First-principles data

1. rhombohedral ordered Bi₂S₀.₅Se₀.₅Te₂ in R3m, No. 160, -2% uniaxial strain along [11-20]: GFN1-xTB (tight binding) strain energy 0.806 meV per atom, uniaxial normal stress (compression negative) -0.599 GPa
2. Pb$_5$HgS$_6$ in C2/m, no. 12, -1.6% biaxial strain in the (001) plane: DFT-r2SCAN strain energy 3.206 meV per atom, mean in-plane stress σ$_∥$ (positive = tensile) -1.229 GPa
3. NbWRuNi$_5$ in Pmm2, no. 25, -3% biaxial strain in the (001) plane, other dimensions held: PET-OMat-S (machine-learned potential) strain energy 38.95 meV per atom, mean in-plane stress σ$_∥$ (positive = tensile) -17.59 GPa
4. ordered Cd$_{0.25}$Hg$_{0.75}$Te in I$\bar{4}$2m, no. 121, +2% biaxial strain in the (100) plane, other dimensions held: DFT-r2SCAN strain energy 7.107 meV per atom, mean in-plane stress σ$_∥$ (positive = tensile) 1.541 GPa
5. ZrTiTe4 in P2/m, -1% uniaxial strain along [001]: rev-vdW-DF2 strain energy 0.677 meV per atom, uniaxial normal stress (compression negative) -0.740 GPa
6. strontium orthostannate in P2$_1$/c, no. 14, +1.6% uniaxial strain along [010], other dimensions held: DFT-r2SCAN strain energy 1.841 meV per atom, uniaxial normal stress (compression negative) 2.495 GPa
7. W2Mo2CrC5 in Amm2, -4.5% biaxial strain in the (001) plane, other dimensions held: DFT-r2SCAN (remark: doubtful) strain energy 136.6 meV per atom
8. Li4NCl in R-3m, +3% biaxial strain in the (10-10) plane, other dimensions held: WC strain energy 6.212 meV per atom, mean in-plane stress σ$_∥$ (positive = tensile) 2.634 GPa
9. PdNi3GeSi3 in R3, +2% uniaxial strain along [11-20]: SevenNet-0 (machine-learned potential) strain energy 0.864 meV per atom, uniaxial normal stress (compression negative) 1.046 GPa
10. Ga$_4$AlN$_2$As$_3$ in R3m, no. 160, +2% biaxial strain in the (0001) plane: PET-MAD-S 1.6 (machine-learned potential) strain energy 7.984 meV per atom, mean in-plane stress σ$_∥$ (positive = tensile) 3.536 GPa
11. La$_5$Nb$_2$O$_{12}$ in C2/m, no. 12, +0.75% uniaxial strain along [100]: MACE-MPA-0 (machine-learned potential) strain energy 0.397 meV per atom, uniaxial normal stress (compression negative) 1.095 GPa
12. LuBiC$_3$N$_6$ in R3, no. 146, -1% biaxial strain in the (0001) plane: PET-OMat-S (machine-learned potential) strain energy 0.780 meV per atom, mean in-plane stress σ$_∥$ (positive = tensile) -0.766 GPa
13. Mg$_2$Hg$_3$Zn$_2$Te$_7$ in R3m, no. 160, -0.75% biaxial strain in the (10-10) plane: DFT-PBEsol strain energy 0.789 meV per atom, mean in-plane stress σ$_∥$ (positive = tensile) -0.499 GPa
14. MgMoN$_2$ in P6$_3$/mmc, no. 194, +3% shear strain between [11-20] and [0001]: MACE-MPA-0 (machine-learned potential) strain energy 2.658 meV per atom, shear stress component 2.811 GPa
15. Ti$_2$Cu$_3$Ag$_3$ in Pmm2, no. 25, +1.2% biaxial strain in the (001) plane: EAM (force field) strain energy 2.110 meV per atom, mean in-plane stress σ$_∥$ (positive = tensile) 1.767 GPa
16. Cd$_2$Hg$_2$STe$_3$ in P3m1, no. 156, +1% biaxial strain in the (0001) plane: rMS-RPBEl strain energy 1.185 meV per atom, mean in-plane stress σ$_∥$ (positive = tensile) 0.659 GPa
17. In$_3$Al$_2$N$_2$P$_3$ in R3m, no. 160, -3% biaxial strain in the (0001) plane: DFT-PBEsol strain energy 20.25 meV per atom, mean in-plane stress σ$_∥$ (positive = tensile) -5.870 GPa
18. C$_{10}$H$_{14}$O$_4$Pt in P$\bar{1}$, no. 2, +1% biaxial strain in the (001) plane: r2SCAN+rVV10 strain energy 0.168 meV per atom, mean in-plane stress σ$_∥$ (positive = tensile) 0.274 GPa
19. BeZn3Se4 in P-43m, -1.5% uniaxial strain along [001]: PET-MAD-S 1.6 (machine-learned potential) strain energy 0.815 meV per atom, uniaxial normal stress (compression negative) -0.855 GPa
20. wurtzite-derived β-copper gallium oxide, -2.4% biaxial strain in the (010) plane: MACE-MPA-0 (machine-learned potential) strain energy 3.760 meV per atom, mean in-plane stress σ$_∥$ (positive = tensile) -1.977 GPa
21. high tridymite (silica), +3.6% shear strain between [1-100] and [0001]: non-SCC DFTB (tight binding) strain energy 3.116 meV per atom, shear stress component 1.710 GPa
22. ordered GaTe$_{0.25}$S$_{0.75}$ in Pm, no. 6, +3.38% shear strain between [100] and [010]: SevenNet-0+D3(BJ) (machine-learned potential) strain energy 1.676 meV per atom, shear stress component 0.673 GPa
23. stannite-type Cu$_2$HgSnS$_4$, -3% biaxial strain in the (001) plane, other dimensions held: r2SCAN-L strain energy 19.52 meV per atom, mean in-plane stress σ$_∥$ (positive = tensile) -4.936 GPa
24. antiperovskite Ba3SnO in Pm-3m, -3% uniaxial strain along [001]: DFT-PBEsol strain energy 6.516 meV per atom, uniaxial normal stress (compression negative) -2.232 GPa